NaLaHfSnO₆ (R3) | WC | mixing energy relative to NaLaSn₂O₆ and NaLaHf₂O₆ in the R3 structure -11.19 meV/atom